Calculated properties

Task: estimate the HSE06 result for a (100) thin film of Pt<sub>2</sub>AgZn<sub>2</sub> intermetallic (~7 Å thick, indexed on the ordered crystal's axes, outermost Pt replaced by Ni).
Answer: vacuum work function 4.1 eV

Q: What does vdW-DF2 give for the (10-10) surface plane of V<sub>2</sub>Fe<sub>3</sub>Si (vanadium iron silicide) (space group No. 194) (d<sub>slab</sub> = 12.0 Å) (remark: doubtful)?
A: The vacuum work function is 4.9 eV.

Q: What does MS-B86bl give for the (101) surface plane of Sr<sub>4</sub>SnP (strontium tin phosphide) (space group No. 123) (d<sub>slab</sub> = 8.7 Å)?
A: The vacuum work function is 1.7 eV.

Q: What does r²SCAN+SOC give for the (010) surface plane of NbW<sub>3</sub>Mo<sub>8</sub> intermetallic (space group No. 65) (d<sub>slab</sub> = 9.4 Å)?
A: The vacuum work function is 4.1 eV.

Task: estimate the HSE06 result for the (100) surface plane of Hf<sub>2</sub>Ge (hafnium germanide) (space group No. 140) (d<sub>slab</sub> = 9.8 Å).
Answer: vacuum work function 2.9 eV

Q: What does r2SCAN give for the (100) surface plane of Pt<sub>4</sub>CuAl<sub>3</sub> intermetallic (space group No. 69) (d<sub>slab</sub> = 9.9 Å)?
A: The vacuum work function is 4.9 eV.

Q: What does r2SCAN give for the (110) surface plane of TiRuRhAl intermetallic (space group No. 216) (d<sub>slab</sub> = 8.5 Å)?
A: The vacuum work function is 4.5 eV.

Q: What does r²SCAN+SOC give for the (100) surface plane of Ta<sub>4</sub>Nb<sub>4</sub>Mo intermetallic (space group No. 139) (d<sub>slab</sub> = 9.8 Å)?
A: The vacuum work function is 3.7 eV.

Q: What does HSEsol give for the (001) surface plane of WRh<sub>3</sub> intermetallic (space group No. 59) (d<sub>slab</sub> = 9.5 Å)?
A: The vacuum work function is 5.1 eV.

Task: estimate the r²SCAN+SOC result for the (10-10) surface plane of Ti<sub>3</sub>W<sub>3</sub>Al<sub>2</sub> intermetallic (space group No. 155) (d<sub>slab</sub> = 10.2 Å).
Answer: vacuum work function 4.0 eV

Q: What does r2SCAN give for the (100) surface plane of Ta<sub>3</sub>Mo intermetallic (space group No. 51) (d<sub>slab</sub> = 6.9 Å)?
A: The vacuum work function is 4.8 eV.

Q: What does HSE06 give for the ordered Zr<sub>0.75</sub>Ti<sub>0.25</sub>Rh (110) surface (space group No. 123) (d<sub>slab</sub> = 8.8 Å)?
A: The vacuum work function is 3.9 eV.

Task: estimate the r2SCAN result for the (110) surface plane of Co<sub>4</sub>ZnGa<sub>3</sub> intermetallic (space group No. 123) (d<sub>slab</sub> = 4.0 Å) (remark: doubtful).
Answer: vacuum work function 4.5 eV

Q: What does HSE06 give for the (010) surface of Au7Ag5 (space group C2/m) (4.3 Å film)?
A: The vacuum work function is 4.9 eV.

Task: estimate the GAM result for a (001) thin film of NiPt intermetallic (roughly 8 Å in thickness, outermost Ni sites occupied by Fe).
Answer: vacuum work function 4.8 eV

Task: estimate the r²SCAN+rVV10 result for the (100) surface plane of Mg<sub>4</sub>RhNi intermetallic (space group No. 97) (d<sub>slab</sub> = 6.2 Å).
Answer: vacuum work function 3.5 eV